Mg3La3Au2In in P31m, trigonal, Zn(Mg), on 1 of 9 sublattice sites by r2SCAN → density of states within about 0.4 eV of the Fermi level 0.700 states/eV per atom
Mg3ZnAl3 in P63/m, hexagonal by AM05 (remark: doubtful) → density of states within about 0.4 eV of the Fermi level 0.365 states/eV per atom
Ca2MgAu3Al4 in C222 by HISS → density of states within about 0.4 eV of the Fermi level 0.409 states/eV per atom
BaFeN3 in P-1, triclinic, neutral Vac(N) (site 1 of 3), 30 atoms/cell by r2SCAN (remark: doubtful: the average over energy may be far from the value at the Fermi level itself, and can even change the other way) → density of states within about 0.4 eV of the Fermi level 0.237 states/eV per atom, spin polarisation near the Fermi level 7.95 %
La3Cu4Zn7 in C2/m, monoclinic, neutral La(Cu) (9-fold site), 28 atoms/cell by r2SCAN → density of states within about 0.4 eV of the Fermi level 0.554 states/eV per atom
delafossite PdCoO2 in R-3m, Rh substituting for Pd, 1 in 7 by r2SCAN → density of states within about 0.4 eV of the Fermi level 0.196 states/eV per atom
CoPtSi in F-43m, neutral Co vacancy, 24-atom cell by LAK → density of states within about 0.4 eV of the Fermi level 0.501 states/eV per atom
Ta2Nb3C2N3 in P3m1, trigonal by r2SCAN+SOC → density of states within about 0.4 eV of the Fermi level 0.432 states/eV per atom
BaPd2Al in R-3m, rhombohedral, Zn(Al), on 1 of 8 sublattice sites by vdW-DF3-opt2 → density of states within about 0.4 eV of the Fermi level 0.442 states/eV per atom
ordered LaAs0.8Sb0.2 in Immm, orthorhombic by r2SCAN → density of states within about 0.4 eV of the Fermi level 0.105 states/eV per atom
Ti2RuFe2IrZn2 in P-4m2, tetragonal by PBEsol → density of states within about 0.4 eV of the Fermi level 0.951 states/eV per atom, spin polarisation near the Fermi level -59.91 %, largest spin moment on one atom 1.597 μB
La4YSe5 in I4/mmm, tetragonal, Te(Se) (next to 6 La), on 1 of 25 sublattice sites by r2SCAN → density of states within about 0.4 eV of the Fermi level 0.568 states/eV per atom
Ta2NbWS8 in P-6m2, neutral S vacancy (site 3 of 4), 36-atom cell by LDA → density of states within about 0.4 eV of the Fermi level 0.471 states/eV per atom
BaMg2Si2 in I4/mmm, tetragonal, Y(Ba), on 1 of 5 sublattice sites by OFR2 → density of states within about 0.4 eV of the Fermi level 0.356 states/eV per atom
A15 Mo3Si, Hf(Mo), 16.7% Hf substitution by OFR2 → density of states within about 0.4 eV of the Fermi level 0.460 states/eV per atom
6R-TaS2 in R3m, Ge substituting for S (site 3 of 4), 1 in 16 by r2SCAN+D3(BJ) → density of states within about 0.4 eV of the Fermi level 0.477 states/eV per atom